At the r²SCAN level, HfTaNb2Ni4Si8 in #107 shows a DOS within ~0.4 eV of EF of 0.430 states/eV per atom, a spin polarisation near the Fermi level of -16.39 % and a largest local spin magnetic moment μ_spin of 0.429 Bohr magnetons.
At the PET-MAD-S 1.6 (machine-learned potential) level, the V-W-Ir compound V4WIr5 in #123 shows a V/N of 13.9 Å3/atom.
According to r²SCAN, the hafnium vanadium oxide HfVO4 in #14 has an a-axis length of 4.880 Å, a b of 5.221 Å, a cell length c of 10.05 Å, a crystal density of 7.637 g/cm³, a mean distance to the closest neighbouring atom of 1.921 Å and an angle between the a and c axes of the conventional cell of 94.49 deg.
At the SOGGA level, the (110) surface of B2 VRu in Pm-3m (8.4 Å film) (remark: doubtful: it includes the strain energy of another functional's geometry) shows a surface formation energy of 2.78 J m-2.